compound & symmetry & case & method & remark & result \\
\hline
wurtzite GaN with Sc on 41.7% of the cation sites & - & (0001) film at +3% biaxial strain, one quasi-random Ga28Sc20N48 cell & LDA & not checked against measurements & electromechanical coupling coefficient k_t² 37.3 % \\
amorphous InGaZnO$_4$ & - & O atom (neighbours Zn at 1.97 Å (which has 4 O), Zn at 1.98 Å (4 O), In at 2.09 Å (5 O), Zn at 2.27 Å (4 O); 2.37 Å from the defect) at an O vacancy (charge 0; the missing O was bonded to 1 In and 3 Zn; nearest metals Zn at 1.7 Å, Zn at 1.9 Å, In at 2.0 Å, Zn at 2.5 Å and Ga at 3.5 Å), 1 eV broadening, energy scale calibrated to ZnO's measured peak & LAK with a full core hole on r2SCAN geometries & not checked against measurements; a learned potential made the glass; it may ionize in a larger cell & absolute height of the 1st of 3 peaks in the oxygen K-edge absorption spectrum 0.93 Mb; O K-edge XAS peak cross-section (peak 2 of 3) 0.89 Mb; σ$_{peak}$ (O K-edge XAS, peak 3 of 3) 0.36 Mb \\
Mg + Br system (two neutral atoms in free space) & - & lowest electronic state found, relative to the separate atoms & scalar-relativistic PBE0 & not checked against measurements & potential energy of interaction with the atoms 1.2 Å apart 35.89 eV; potential energy of interaction with the atoms 1.3 Å apart 24.35 eV; potential energy of interaction with the atoms 1.4 Å apart 15.91 eV; potential energy of interaction with the atoms 1.5 Å apart 9.793 eV; potential energy of interaction with the atoms 1.6 Å apart 5.439 eV; potential energy of interaction with the atoms 1.8 Å apart 0.336 eV \\
CoCp(CO)2 adsorbed on bare Ti(0001) & - & coverage 0.84 per nm², intact & r2SCAN+rVV10 & partly dissociated, with a bond stretched by over 18%; may include a change of the slab's magnetic state; the slab's magnetism is unchecked; the slab's magnetism is probably much exaggerated; some Bader basins are ill defined & Q$_{Bader}$(adsorbate), net -4.88 e \\
gaseous InH2(SMe)⁻ & - & doublet, anion of: dihydrido(methanethiolato)indium & ωB97X-D3(BJ) & - & zero-point vibrational energy 1.340 eV; lowest vibrational frequency in the harmonic approximation 106 1/cm; harmonic wavenumber of the highest-frequency mode 3119 1/cm \\
the reaction cyclo[CCHCH(O)CHCHCH]* + O* → cyclo[CCCH(O)CHCHCH]* + OH* on Mo(321) & - & - & rev-vdW-DF2 & this method missed its lab check & energy barrier measured from the isolated adsorbed reactants 1.17 eV \\
the reaction Ni(dmap)2* → Ni(CH3N(CH3)CHCH(CH3)O)(dmap)* + H* on Ni/Si-terminated NiSi(111) precovered with 2.6 Si per nm² & - & 1.54 nm² cell, dmap: 1-dimethylamino-2-propoxide & harmonic transition-state theory on RPBE//rev-vdW-DF2 & may be too fast, as any rise to the separated fragments isn't counted & log10(k$_1$/s⁻¹), forward step, T = 200 °C -10.9; log10(k$_1$/s⁻¹), forward step, T = 300 °C -6.8; log10(k$_1$/s⁻¹), forward step, T = 400 °C -3.8; log10 of the reactive sticking coefficient at 300 °C -23.0 \\
unrelaxed (coherent) Si$_{0.5}$Ge$_{0.5}$(001)-(2×1) layer with the in-plane lattice of Si, −2.0% strain, H-terminated surface & - & reaction H* + H* → H2(g) (recombinative desorption) at neighbouring atoms of two dimers in one row (Si-H and Ge-H), 2.36 nm² cell & HSE06-D3(BJ)//r2SCAN+rVV10 & r2SCAN+rVV10 missed its lab check on barriers; one random arrangement of the alloy & ΔE‡ 2.01 eV; reverse barrier from the adsorbed products 0.00 eV; ΔE‡_overall, largest rise from any state to a subsequent one, desorption step included 2.11 eV \\
amorphous HfO2 on amorphous InGa3Zn2O8 & - & O atom (bonded to 1 Ga at 1.85 Å, 1 Zn at 2.04 Å and 1 In at 2.05 Å; 2.5 Å from the defect's centre; 2.7 Å into the amorphous InGa3Zn2O8 from the interface) at an O vacancy (charge +2; 4.1 Å into the amorphous InGa3Zn2O8 from the interface) in a stack & HSE06 & one small model of the interface; includes a wider rearrangement of the stack; atoms move off their sites & ground-state O partial charge from intrinsic atomic orbitals -0.91 e \\
transition state of the gas-phase ligand exchange Al(CH3CH(CH3)O)(CH3)2 + SiH3N(CH3)2 → Al(CH3CH(CH3)O)(N(CH3)2)(CH3) + SiH3CH3 & - & singlet path & ωB97X-D3(BJ) & - & magnitude of the imaginary wavenumber 284 1/cm; r_Al–Si (extra reactant–reactant bond) 2.74 angstrom; Al-Si Mayer bond order (extra bond between the reactants) 0.18; sum of Hirshfeld charges on the atoms of the first reactant -0.01 e \\
regular silicon-silicon bond near the interface of SiO$_2$ on Si$_{0.75}$Ge$_{0.25}$(001) biaxially strained to match silicon & - & 1.6 Å into the Si0.75Ge0.25 from interface 1, at a site bonded to 1 O + 3 Si & HSE06 & one site in one model; one charge is only metastable; this method missed its lab check & thermodynamic transition level ε(+2/0) relative to the valence band maximum of amorphous SiO$_2$ 3.03 eV; (+2/0) charge transition level below the CBM of amorphous SiO$_2$ 4.44 eV; Fermi level position above the Si$_{0.75}$Ge$_{0.25}$ VBM where the stable charge state changes between +1 and 0 -1.12 eV; energy from the +1/0 defect transition level up to the Si$_{0.75}$Ge$_{0.25}$ CBM 2.04 eV; thermodynamic transition level ε(+1/0) relative to the valence band maximum of amorphous SiO$_2$ 2.62 eV; (+1/0) charge transition level below the CBM of amorphous SiO$_2$ 4.85 eV \\
dried amorphous SiO2, with strained, exposed Si and 1.4 free OH per nm² & - & C atom (bonded to 3 H and C; 1.8 Å above the adsorbate-free surface's top heavy atom) of intact adsorbed Hf(MeCp)2Me(OMe), coverage 0.69 per nm² & PBEsol ΔSCF on r2SCAN+rVV10 geometries & its lab check passed, but had no case like this; one small patch, and a learned potential made the glass; the surface is metastable, as it has a lower form & C 1s core-electron binding energy (CEBE) from the adsorbate-free substrate's vacuum level on a scale anchored to one measured line 290.41 eV \\
the gas-phase dissociative electron attachment e⁻ + AuF3 → AuF2⁻ + F & - & - & ωB97M-V//ωB97X-D3(BJ) & not checked against measurements & thermochemical threshold at 0 K -2.49 eV \\
atomic H adsorbed on chlorinated α-Al2O3(0001), with 5.1 terminal Cl and 5.1 bridging OH per nm² & - & coverage 0.73 per nm² & rev-vdW-DF2//r2SCAN+rVV10 & not checked against measurements & adsorption energy, negative when adsorption is favourable -0.27 eV; binding energy relative to ½ H$_2$ (negative = more stable than ½ H$_2$) 2.16 eV \\
wurtzite GaN & P63mc & Mn on Ga's site, charge -1, spin 5/2, about C3v symmetry, nucleus: Ga with 4 N at 1.95 Å, 5.18 Å from the atom with the most spin & PBEsol on HSE06 geometries & the isotropic part lacks core polarization & isotropic hyperfine parameter a(⁶⁹Ga) 3.84 MHz; anisotropic part (A∥ − a$_{iso}$)/2 of the ⁶⁹Ga hyperfine interaction 0.27 MHz \\
gas-phase ion-pair formation e⁻ + SnF4(NHMe2) → SnF3(NHMe2)⁺ + F⁻ + e⁻ & - & - & ωB97M-V//ωB97X-D3(BJ) & not checked against measurements & thermochemical threshold at 0 K 8.82 eV \\